Q: What does r²SCAN on r²SCAN+rVV10 geometries give for a surface Al atom (bonded to 5 O, and to O of the adsorbate; 1.9 Å below the adsorbate-free surface's top heavy atom) beside intact adsorbed acetic acid on amorphous Al2O3 with 7.2 OH per nm² (coverage 0.90 per nm²) (remark: one small patch, and a learned potential made the glass; the surface is metastable, as it has a lower form)?
A: The ground-state QTAIM charge of Al is 2.53 e and the QTAIM charge of Al in the presence of the core hole, including the hole's charge is 2.98 e.